Calculated properties

## Ni(acac) adsorbed on Al/Ni-terminated NiAl(110), acac: acetylacetonate
optB88-vdW//rev-vdW-DF2 results
remark: the same calculation in rev-vdW-DF2 missed its lab check
formation energy (against Ni(s), CH4(g), H2O(g) and H2(g)): 4.41 eV

## hydroxylated wurtzite ZnO(0001), with 5.6 bridging OH per nm², reaction O-H* + SnMe(NMe2)3 → O-SnMe(NMe2)2* + HNMe2 (first ligand exchange), 1.08 nm² cell
HSE06-D3(BJ)//r²SCAN+rVV10 results
remark: r2SCAN+rVV10 missed its lab check on barriers; the polar slab has an unscreened field
activation barrier (from the adsorbed state): 0.32 eV
transition-state energy (relative to the separated reactants): -1.67 eV
reverse barrier (from the adsorbed products): 0.48 eV
overall barrier (largest rise from any state to a later one, desorption included): 0.41 eV